Y₂Be₂SiO₇ in P2₁ was studied in r²SCAN, where its magnetization M equals 0.00 Bohr magnetons per atom.